monoclinic hafnium oxide, Te-for-O substitution (Te_O), lowest-energy configuration for each charge state
functional: HSE06
remark: the supercell may bias an open shell's anisotropy; not checked against measurements
slope of the formation energy with tensile biaxial strain in the (001) plane (charge -1, Fermi level at the valence band top): -499 meV/%
slope of the formation energy with tensile strain under uniaxial stress along [100] (charge -1, Fermi level at the valence band top): -133 meV/%

α-quartz SiO2 (P3221), Y on Si's site, in its lowest form at each charge
functional: DD-r²SCAN
remark: the supercell may bias an open shell's anisotropy; not checked against measurements
slope of the formation energy with tensile biaxial strain in the (001) plane (charge 0): -114 meV/%
slope of the formation energy with tensile strain under uniaxial stress along [100] (charge 0, minimum over orientations): -93 meV/%
slope of the formation energy with tensile strain under uniaxial stress along [100] (charge 0, maximum over orientations): 31 meV/%